| compound | space group | functional | result |
|---|---|---|---|
| KAgBi2Se4 | Imma | r²SCAN | mass density 6.64 g cm⁻³; energy above the lowest-energy combination of other phases 45 meV/atom; energy of cohesion 2.88 eV atom⁻¹ |
| TlMnFeS3 | C2221 | r²SCAN | mass density 4.84 g cm⁻³; energy of cohesion 3.84 eV atom⁻¹ |
| Na2ReCl6 | P-1 | r²SCAN+rVV10 | mass density 3.53 g cm⁻³; energy above the lowest-energy combination of other phases 100 meV/atom; energy of cohesion 3.41 eV atom⁻¹ |
| TlHg3O2F3 | Cm | r²SCAN+rVV10 | mass density 10.06 g cm⁻³ |
| La2Zr3SnSi3 | P21 | r²SCAN | mass density 6.06 g cm⁻³; energy above the lowest-energy combination of other phases 98 meV/atom; energy of cohesion 5.52 eV atom⁻¹; D(E_F) 0.61 per eV per atom |
| CdZnBe2Te4 | I-42m | r²SCAN+rVV10 | mass density 5.51 g cm⁻³; energy of cohesion 3.05 eV atom⁻¹ |
| CsNiO2 | Cmce | r²SCAN+U | mass density 4.53 g cm⁻³; energy above the lowest-energy combination of other phases 50 meV/atom |
| quaternary Heusler MnCoNiSn | - | r²SCAN | mass density 8.79 g cm⁻³; energy above the lowest-energy combination of other phases -25 meV/atom; energy of cohesion 4.18 eV atom⁻¹; D(E_F) 0.22 per eV per atom |